Computed values

Crystal	Space group	System	Theory	Remark	Result
YCuMoWO8	P1	-	r2SCAN	-	average volume per atom 13 Å3/atom
CsZn4P3	P4/mmm, tetragonal	Ge at the P position (8-fold site), on 1 of 12 sublattice sites	HSE06	doubtful: it includes the strain energy of another functional's geometry	substitutional energy 1.4 eV
CoCu2	P-6m2, hexagonal	(11-20)-oriented surface, 6.2 Å thick film	r2SCAN	-	average nearest-neighbor distance 2.401 angstrom; slab thickness d between the centres of the outermost atoms 4.914 angstrom; shortest interatomic distance d_min 2.302 angstrom
Sr3SbBr3	Pm-3m, cubic	neutral missing Sr atom, 28-atom simulation cell	HSE06	-	theoretical largest spacing between adjacent energy levels near the Fermi level 2.215 eV